Simulation summary

Task: estimate the PBE result for the (100) ordered In0.8Ga0.2As surface (Imm2, #44) (8.6 Å film).
Answer: VBM depth below vacuum 4.91 eV

Q: What does HSE06@PBE give for the (010) surface of MgZn2SeTe2 (Imm2) (8.6 Å film)?
A: The calculated bandgap is 2.34 eV.

Q: What does r2SCAN give for the (110) NbP surface (I4_1md, #109) (12.9 Å film)?
A: The VBM depth below vacuum is 3.86 eV.

Task: estimate the PW91 result for a neutral scandium vacancy defect (v_Sc) (site 1 of 2) in N5Sc3Y2 (R-3m, #166) (30-atom cell) (remark: doubtful: the moment doesn't fit the electron count, so bands are partly filled on this k-mesh).
Answer: total spin moment per cell 1.945 μ_B and maximum local spin moment 0.271 μ_B

Q: What does PBE give for Mn substituting for Ti in C54 TiSi2 (Fddd) (1 in 12)?
A: The density of electronic states g(E) within roughly 0.4 eV on either side of the Fermi level is 0.368 states/eV per atom.

Task: estimate the MACE-MPA-0 (machine-learned potential) result for a neutral fluorine vacancy defect (v_F) in F3Rh (R-3c, #167) (32-atom cell, Rh-rich).
Answer: E_form 1.52 eV

Task: estimate the PBE result for the (11-20) FeNi surface (P-6m2, #187) (5.0 Å film).
Answer: γ_surf 2.18 J m⁻²

Q: What does LDA give for FePbRu2 (Fm-3m, #225) (remark: doubtful: it includes the strain energy of another functional's geometry)?
A: The enthalpy of formation is 0.47 eV/atom.

Task: estimate the PBEsol result for aluminum on the zinc site (Al_Zn) in As2K4Zn (R-3m, #166) (1 in 4) (remark: doubtful: the moment doesn't fit the electron count, so bands are partly filled on this k-mesh).
Answer: total spin moment per cell 0.750 μ_B and maximum local spin moment 0.029 μ_B

Q: What does r²SCAN+D3(BJ) give for the (11-20) ordered Ga0.6Al0.4P surface (R3m, #160) (3.9 Å film)?
A: The electron affinity (EA) is 3.68 eV.

Q: What does PBEsol give for the (110) L10 FePt surface (7.6 Å film)?
A: The mean nearest-neighbor separation is 2.607 Å, the film thickness t from the outermost nuclear positions is 5.627 Å and the minimum interatomic distance is 2.606 Å.

Task: estimate the PBE result for the (100) surface of Sr2HfZrO6 (I4/m) (8.7 Å film).
Answer: electron affinity (EA) 2.22 eV

Q: What does PBE+D3(BJ) give for a freestanding sheet of ordered In0.5Ga0.5S (R3m, #160) (3 layers)?
A: The mean nearest-neighbor separation is 2.443 Å, the separation of the outermost nuclei along the surface normal is 20.68 Å and the mean interlayer spacing ⟨d⟩ is 7.874 Å.

Task: estimate the revPBE+D3(BJ) result for the (001) Ag2Al2Cu surface (Immm, #71) (20.4 Å film).
Answer: electron work function 4.08 eV

Q: What does PBE+D3(BJ) give for ordered InAs0.5P0.5 (P-4m2, #115)?
A: The K_0 is 59 GPa.

Q: What does PBEsol give for a (0001) slab of Ga3Pt2 (about 10 Å thick, with Ge for the outermost Ga)?
A: The calculated bandgap is 0.00 eV.

Task: estimate the MACE-MPA-0 (machine-learned potential) result for tin on the hafnium site (Sn_Hf) (4-fold site) in CHf4N2 (I-4m2, #119) (1 in 20).
Answer: ΔE_sub 3.84 eV

Q: What does PBE give for CoIrNi2Si4 (P2_1/m, #11)?
A: The enthalpy of formation is -0.56 eV/atom.

Task: estimate the PBEsol result for the (110) As2FeKMn surface (Cmme, #67) (7.3 Å film).
Answer: electron work function 3.68 eV

Q: What does r2SCAN give for Bi4Pt4Sc3Y (P-43m, #215)?
A: The polycrystalline shear modulus in the Voigt-Reuss-Hill approximation is 47.40 GPa, the Young's modulus (Voigt–Reuss–Hill average) is 123.8 GPa, the largest normal-mode wavenumber at the simulation cell's Brillouin-zone center is 218.5 cm^-1, the enthalpy of mixing ΔH_mix from the F-43m end members YPtBi and ScPtBi is 8.147 meV/atom, the polycrystalline Poisson's ratio ν (Hill average) is 0.305 and the isotropic aggregate V_P is 3.940 km/s.

Q: What does LDA give for the (0001) ilmenite-type LiNbO3 surface (R-3, #148) (9.2 Å film)?
A: The calculated bandgap is 4.04 eV.
When bulk LiNbO3 (R3c) is measured, the band gap is 4.0 eV (approximate value).

Q: What does PBE give for the (001) α-PbO2-type GeO2 surface (9.6 Å film)?
A: The electron affinity (EA) is 5.39 eV.

Task: estimate the LDA result for CGeSi4 (C222_1, #20) (remark: doubtful: the gap is so narrow that the bands may be inverted).
Answer: orientationally averaged effective hole mass (harmonic average) 0.341 m0

Q: What does PBEsol give for the (100) NiSi2Ti surface (Pmmn, #59) (9.6 Å film)?
A: The electron work function is 4.61 eV.